Calculations on an O atom (bonded to 1 Ga and 2 Zn at 1.79 to 1.95 Å) in a-InGaZnO (In:Ga:Zn = 1:1:4) (defect-free, melt-quenched sample 6) with r²SCAN with semicore states (remark: such values missed their lab check; a learned potential made the glass) yield a ¹⁷O C_Q of 4.80 MHz.
Calculations on B–O scission by aqueous F⁻ in borosilicate glass modeled as the B(OH)2–OSi(OH)3 cluster (associative pathway, 4 additional explicit waters, etchant concentration 1 mol/L) with PBE0-D3(BJ)/SMD//B3LYP-D4 (remark: this method missed its lab check) yield a ΔG_RC relative to isolated reactants (T = 25 °C) of -0.2 kJ/mol, a relative Gibbs energy of TS1 (B-F formation, 25 °C, separated reactants taken as zero) of 20.9 kJ/mol, a G_rel of the intermediate (adduct, 25 °C, separated reactants as reference) of -11.8 kJ/mol, a relative free energy of TS2 at 25 °C (B-O cleavage, separated reactants taken as zero) of 52.2 kJ/mol and a product-complex free energy at 25 °C, referenced to the free reactants of -1.6 kJ/mol.
With PBEsol on rescaled r²SCAN geometries, we obtain for cleavage fracture along a (100) sheet of C_i defects in cubic titanium(III) nitride in Fm-3m, cubic (C at 2.79 atoms per nm² = 1 per 4 primitive cells of the plane, no net charge, fracture between atomic planes spaced 2.12 Å, Ti+N-terminated on both sides) (remark: not checked against measurements) a change in work of separation per C solute atom vs. the undoped crystal, without surface relaxation of -1.70 eV, an ideal cleavage strength (rigid separation, estimated at the opening where the r2SCAN stress peaks) of 27.0 GPa and a relative change in peak traction compared with the pure crystal, estimated at the r2SCAN peak opening of -19.5 %.
With r²SCAN+rVV10, we obtain for polar orthorhombic (Pca21) HfO2 with Y on 6.25% of the cation sites and compensating vacancies on 1.56% of the O sites, with the dopants filling adjacent cation planes in turn, normal to the polar phase's b axis (fully relaxed Hf30Y2O63 supercell, single-domain, x_1 along the long axis and x_3 along P, with P referenced to fluorite) (remark: not checked against measurements) a stiffness coefficient C11 of 389 GPa, a stiffness coefficient C22 of 395 GPa, a stiffness coefficient C33 of 386 GPa, a stiffness coefficient C23 of 126 GPa, a stiffness coefficient C13 of 113 GPa and a stiffness coefficient C12 of 150 GPa.
Calculations on Al(CH3)3* → Al(CH3)2* + CH3* on the (110) face of IrAl, Al/Ir-terminated, with 7.8 Cl nm⁻² preadsorbed (supercell area of 1.02 nm²) with harmonic transition-state theory on optB88-vdW//rev-vdW-DF2 (remark: the same calculation in rev-vdW-DF2 missed its lab check on clean surfaces' barriers; the layer rearranges into a higher form than its reference, and a lower one may exist; only an estimate, as no saddle converged) yield a log10 k_b (s⁻¹ per site, unit coverages) at 300 °C of 10.2.
Calculations on a surface O atom (bonded to 2 Hf, and to Hf of the adsorbate; level with the adsorbate-free surface's top heavy atom; one of 2 alike) beside intact adsorbed Hf(NMe2)4 on clean (001) face of HfO2 in the monoclinic phase (coverage 0.95 × 10¹⁴ cm⁻²) with HSE06 ΔSCF on r²SCAN+rVV10 geometries (remark: its lab check passed, but had no case like this; the surface is metastable, as it has a lower form; partly dissociated, with a bond stretched by over 18%; includes a rearrangement of the slab) yield an O 1s core ionization energy (relative to the vacuum level of the surface with no adsorbate, calibrated using one experimental peak) of 535.60 eV and an O 1s BE shift from the substrate signal of -0.45 eV.
With r2SCAN, we obtain for an O atom (bonded to 1 Ga and 3 Zn; 3.31 Å from the defect) at interstitial H (charge -1; as a hydroxyl; nearest metals Zn at 2.2 Å, Ga at 2.5 Å, Zn at 2.5 Å, Zn at 2.7 Å and Ga at 3.0 Å) in amorphous gallium-zinc oxide (1:1 Ga:Zn) (remark: such values missed their lab check; a learned potential made the glass; metals trap two of the electrons) a ¹⁷O C_Q of -2.85 MHz and a η_Q of 0.56.
With PBEsol, we obtain for the band of the symmetric N-H stretch of hydrogen-bonded NH2 bonded to Al (2 modes per cell) at the reacting site after the step N-H* + N-Hf(NH2)3* → (N)2Hf(NH2)2* + NH3 (earlier: HfCl4 binds at N-H and loses Cl as HCl, then NH3 replaces the grafted group's Cl with NH2, releasing HCl (three times)) on AlN(10-10), with one NH2 on each top Al and one H on each top N (0.9 nm² cell) (remark: not checked against measurements; the product may have lower forms) an out-of-plane IR intensity per cell of 27 km/mol.
Calculations on solid Pt(C8H8NO)2 (C8H8NO has SMILES CC([O-])=Cc1ccccn1) (molecular crystal, space group P21/c, 2 formula units per primitive cell, hypothetical packing copied from the Pd analogue) with r²SCAN+rVV10//rev-vdW-DF2 (remark: the same calculation in rev-vdW-DF2 missed its lab check on differences between like compounds) yield an electronic sublimation energy (no vibrational corrections) of 161.0 kJ/mol and a subl. enthalpy (298 K) of 157.2 kJ/mol.
Calculations on an Au atom occupying a Zn lattice site in zinc monoxide (charge state +1, off-center Au, free-carrier scattering neglected, defect concentration 1×10²⁰ cm⁻³, directionally averaged) with PBEsol (partly with r²SCAN force constants) + T-matrix and Boltzmann transport (remark: the same calculation in r2SCAN missed its lab check on dopants that give free carriers; the defect's scattering is probably a little low; sensitive to a small gap between the defect's levels) yield a κ_L at 200 K of 35.9 W/mK, a κ_L at 400 K of 19.7 W/mK and a κ_L at 600 K of 13.4 W/mK.
Calculations on a top Zr atom (originally bonded to 6 F) carrying 3 dmae (the surface has 3 F fewer; dmae = 2-dimethylaminoethoxide) on β-ZrF4(100) (1.54 nm² cell) with r²SCAN+rVV10 (remark: a state may be metastable) yield a Bader net atomic charge (NAC) of Zr of 2.76 e, a net Bader charge of all ligands of -1.53 e, an outward displacement of the Zr atom of 0.32 Å, a d_min(Zr–surface) of 2.10 Å and a number of bonds still linking the Zr atom to the surface of 4.
With r²SCAN ΔSCF on HSE06 geometries, we obtain for a Si atom (bonded to 4 Si at 2.36 to 2.37 Å; 4.1 Å from the defect's centre; 0.7 Å into the Si from the interface) at interstitial H (charge +1; 1.3 Å into the Si from the interface) in a stack of strained Si pseudomorphic on Si0.75Ge0.25(001) (remark: atoms' shifts narrowly missed their lab check; one small model of the interface; the frozen core made Si's shifts 12% too large in test molecules) a Si 2p binding energy shift with respect to the same atom without the defect of 0.28 eV.
Calculations on a Ga atom (bonded to 5 O; 3.92 Å from the defect) at interstitial H (charge -1; as a hydroxyl; nearest metals Ga at 2.4 Å, Ga at 2.5 Å, Ga at 2.7 Å, Ga at 2.9 Å and Ga at 3.2 Å) in amorphous Ga2O3 with r2SCAN (remark: not checked against measurements; a learned potential made the glass; metals trap two of the electrons; includes a lasting rearrangement of the glass; without the cell's charged background, about 0.2 eV higher per unit of positive charge; with the core hole its sign may differ) yield an initial-state ΔBE(Ga 1s) vs. the Ga mean in the defect-free film of -0.23 eV and a Ga 1s binding energy shift in the initial-state approximation, relative to the same atom without the defect of 0.01 eV.
With r2SCAN, we obtain for Ga on La's site in rhombohedral LaAlO3 in R-3c a gallium Bader net charge at a total defect charge of +2 of 1.95 e, a gallium Bader net charge at a total defect charge of 0 of 1.89 e and a gallium Bader net charge at a total defect charge of -2 of 0.76 e.
With HSE06 on r²SCAN geometries, we obtain for an O atom (bonded to 4 In; 3.54 Å from the defect) at interstitial H (charge +1; as a hydroxyl; nearest metals In at 2.4 Å, In at 2.4 Å, In at 2.7 Å, Ga at 2.7 Å and Ga at 2.9 Å) in amorphous indium-gallium oxide (2:1 In:Ga) (remark: such values missed their lab check; a learned potential made the glass) a ¹⁷O C_Q of 2.44 MHz.
Calculations on a defect pair of interstitial H and a Se atom occupying a P lattice site in indium monophosphide (charge 0, C3v symmetry, atom: the defect's H, with 1 In as neighbours) with r2SCAN yield a highest local vibrational mode (LVM) frequency with only this atom allowed to move of 1323 1/cm, an Einstein-oscillator wavenumber ν̃_E for one atom vibrating along its second-stiffest axis in an otherwise rigid lattice of 694 1/cm and an Einstein wavenumber along the softest principal axis (all other atoms fixed) of 691 1/cm.
Calculations on the reaction Si3H8(g) → SiH(SiH3)2* + H* (dissociative adsorption; SiH(SiH3)2 goes to the Si adatom and H to the Si rest atom) at an adatom and the nearest rest atom (bare Si and bare Si) on clean Si(111) 2×2 adatom structure (cell area 1.54 nm²) with HSE06-D3(BJ)//r²SCAN+rVV10 (remark: not checked against measurements) yield a reactant E_ad (negative for exothermic adsorption) of -0.63 eV and a final-state energy referenced to the separated reactants of -2.48 eV.
Calculations on gaseous MgH(NEtMe) (name: (ethylmethylamido)hydridomagnesium) with binary-encounter-Bethe (BEB) theory on G0W0 levels//ωB97X-D3(BJ) (remark: this method missed its lab check) yield a maximum of the total ionization cross section σ_ion(E) for electron collisions of 15.2 Å².
Calculations on Zn on Ga's site next to a vacancy of Ga in wurtzite GaN in P63mc (net spin 0 μB at charge 0 and 1 μB at charge -1, in a metastable form at charge -1) with r2SCAN (remark: the same atoms are lower as another defect; a lower electronic state was found; such barriers missed their lab check, and real ones can be far lower) yield a classical electron capture barrier at charge 0 from the configuration coordinate diagram of 0.00 eV, a Marcus barrier for electron capture in charge state 0 of 0.00 eV, a classical thermal barrier for hole capture from the 1D configuration-coordinate model, starting charge state -1 of 0.27 eV and a nonradiative hole capture barrier in the Marcus approximation, charge state -1 before capture of 0.11 eV.
With r²SCAN+rVV10//rev-vdW-DF2, we obtain for dissociation of adsorbed SiHCl3 into adsorbed SiCl3 and adsorbed H on Si-terminated MnP-type RhSi(011) (axes b < a < c) precovered with 12.6 Si atoms/nm² (supercell area of 1.58 nm²) (remark: the same calculation in rev-vdW-DF2 missed its lab check on clean surfaces' barriers; the search may have missed a lower arrangement of the layer; it binds differently on the clean surface) a difference in gas-referenced transition-state energy between the covered and clean surfaces (covered − clean) of 0.41 eV.
Calculations on a Cd atom occupying a Sr lattice site in tausonite (strontium titanium trioxide) with HSE06 yield a minimum Cd–O interatomic distance in charge state +2 of 2.26 Å, a Cd off-site displacement, q = +2 of 0.35 Å, a minimum Cd–O interatomic distance in charge state 0 of 2.34 Å and a Cd off-site displacement, q = 0 of 0.30 Å.
Calculations on polar orthorhombic (Pca21) Hf0.5Zr0.5O2 with Ca on 6.25% of the cation sites and compensating vacancies on 3.12% of the O sites (epitaxially strained to the (001) plane of the polar phase at +2% biaxial strain, in its own lowest-energy orientation, single Hf15Zr15Ca2O62 SQS) with PBEsol (remark: not checked against measurements) yield a min(a_pc, b_pc, c_pc) of 4.986 Å, an intermediate pseudocubic lattice parameter of 5.140 Å and a max(a_pc, b_pc, c_pc) of 5.354 Å.
With r²SCAN on r²SCAN+rVV10 geometries, we obtain for a surface O atom (bonded to H and Si, and to In of the adsorbate; donating an H bond to O; 0.1 Å below the adsorbate-free surface's top heavy atom) beside the adsorbed product of the step O-InCl2* + Sb(SiMe3)3 → O-InCl(Sb(SiMe3)2)* + SiMe3Cl (earlier: InCl3 monomer binds at O-H and loses Cl as HCl) on SiO2(101) (α-cristobalite, single SiOH: 4.9 nm⁻²) (coverage 0.61 × 10¹⁴ cm⁻²) (remark: the product may have lower forms; less sure, as electrons probably drifted into a level that the hole pulls down) an atoms-in-molecules (AIM) charge on O with the core vacancy present and its charge counted of -0.92 e.
Calculations on an H interstitial near the SiO2/GaN(1-100) interface (5.3 Å from interface 1 on the GaN side, binds 1 N when charged +1 and 3 Ga when charged -1) with TASK (remark: one site in one model; a metastable level in HSE06; the same calculation in HSE06 missed its lab check) yield a 0/-1 CTL relative to the GaN VBM of 1.34 eV.